In1 Li2 Na1 P2 (space group P-3m1) by r2SCAN → effective mass of electrons 0.42 m_0
strontium trisulfide (space group P-42<sub>1</sub>m) by TASK → effective mass of electrons 0.76 m_0
Br2 Cl2 Cs1 Mg1 Rb1 (space group I4mm) by vdW-DF2 → effective mass of electrons 0.38 m_0
Bi2 In1 Sb1 Te6 (space group Cm) by vdW-DF3-opt1 (remark: doubtful: the gap is so narrow that the bands may be inverted) → effective mass of electrons 0.20 m_0